Simulation summary

* potassium oxopentachloromolybdate(V) (K2MoOCl5) [#62]: r2SCAN+U+rVV10 average electron effective mass 13.00 m₀